[optB88-vdW//rev-vdW-DF2] CHNH2(ads) → CNH2(ads) + H(ads) on the Ir(111) surface (remark: the same calculation in rev-vdW-DF2 missed its lab check): Ea from the adsorbed reactant = 0.87 eV
[r²SCAN+rVV10] clean (110) surface of tungsten, reaction Hf(NMe2)4 → C8H23HfN4* + H* (by C-H scission; Hf(NMe2)4 = tetrakis(dimethylamido)hafnium) at a full inhibitor layer of acetylacetone (enol) (bound by Hacac → C5H7O2* + ½ H2; 2.7 per nm²), less one molecule per cell,, in-plane cell area 1.48 nm²: length of the reacting C–H bond in the transition-state structure = 1.57 Å, length of the reacting H–W bond in the transition-state structure = 1.84 Å, length of the reacting C–W bond in the transition-state structure = 2.40 Å
[optB88-vdW//r²SCAN+rVV10] Ge(100)-(2×1), with one H on each dimer atom, reaction Ge-H* + BCl3 → Ge-Cl* + BHCl2, 1.28 nm² cell (remark: r2SCAN+rVV10 missed its lab check on barriers): ETS − EIS, with the adsorbed state as initial state (IS) = 0.34 eV, TS energy relative to separated reactants = -0.05 eV
[HSE06-D3(BJ)//r²SCAN+rVV10] clean Si(001)-2×1, reaction SiF4(g) → SiF3* + F* (dissociative adsorption; the two halves go to the two atoms of one dimer) at whichever two nearby dimer atoms give the lowest path (bare Si and bare Si), 2.36 nm² cell (remark: r2SCAN+rVV10 missed its lab check on barriers): surface reaction barrier from the adsorbed reactant, E_act = 0.46 eV, transition state energy with respect to the isolated reactants = 0.09 eV, activation energy for the back reaction = 1.94 eV, energetic span δE, max(Ej − Ei) with state j after state i = 0.46 eV
[ωB97M(2) with measured sublimation enthalpies and rev-vdW-DF2's formation energy of the solid] reaction Al(N(CH3)2)3(g) + Rh(CH2CHCH2)(CO)2(g) → RhAl(s) + CH3CHCH2(g) + HN(CH3)2(g) + 2 CH3NCH2(g) + 2 CO(g) (remark: the same calculation in ωB97M-V missed its lab check): enthalpy change of the reaction at 298 K = 1.18 eV
[r²SCAN + T-matrix and Boltzmann transport] AlAs, tantalum on the aluminum site, charge q = 0, 2S = 2 (remark: this method missed its lab check; leaves out scattering by the defect's spin or reorientation): defect concentration for a 10% reduction in lattice thermal conductivity at 300 K = 1.8e+18 per cm³, defect concentration for a 50% reduction in lattice thermal conductivity at 300 K = 3e+19 per cm³
[r2SCAN] TiSi2 in Fddd, free-standing [100] NW (diameter 1.21 nm), crystal axes chosen so that a < b < c, 39-atom Ti13Si26 wire unit cell, at 300 K, axial current, from atomic-sphere projections (remark: partly reconstructed from the ideal cut): ballistic conductance fraction at undercoordinated sites = 76.0 %
[rev-vdW-DF2//r²SCAN+rVV10] OH-terminated α-cristobalite SiO2(101), 4.9 single SiOH/nm², reaction O-Si(nPr)(OMe)2* + H2O → O-Si(OH)(OMe)2* + C3H8 (co-reactant's ligand exchange; following O-H* + Si(nPr)(OMe)3 → O-Si(nPr)(OMe)2* + MeOH; the grafted Si is bonded to one O of the surface), in-plane supercell area 1.63 nm² (remark: not checked against measurements): pre-reaction adsorption energy, negative when bound = -0.57 eV, energy of reaction between isolated reactants and isolated products = -0.98 eV, energy of the separated products relative to the separated reactants, at the best site found = -1.04 eV, reaction energy excluding product desorption (separated reactants to adsorbed products) = -1.24 eV, product desorption energy = 0.25 eV
[ωB97M-V/C-PCM//B3LYP-D4 with no outer waters and a literature proton hydration energy] dissociation equilibrium [Sn(C3H4N2)(H2O)3]²⁺ ⇄ H⁺ + [Sn(C3H4N2)(OH)(H2O)]⁺ + H2O in aqueous medium, ligand, in any protonation state: imidazole (remark: the same calculation in ωB97M-V/SMD missed its lab check): pK_a at 25 °C = -4.4
[ωB97M-V//ωB97X-D3(BJ)] the gas-phase dissociative ionization e⁻ + WO2(NH2)2 → WO(NH2)2⁺ + O + 2 e⁻ (remark: not checked against measurements): minimum energy thermochemically required for the reaction at 0 K = 14.20 eV
[B2GP-PLYP-D3(BJ)//ωB97X-D3(BJ)] the gas-phase dissociative electron attachment e⁻ + WO2 → WO⁻ + O (remark: not checked against measurements): minimum energy thermochemically required for the reaction at 0 K = 6.05 eV
[r2SCAN] cubic BN, zinc on the boron site, charge state +1, 2 unpaired electrons (remark: rough, as its spin state depends on the k-points): Zn off-centering distance d_off = 0.02 Å